GaIn3S2Se4 [P1, #1] by HSE06 hybrid DFT => average bond length from In to its 4 closest atoms 2.574 Å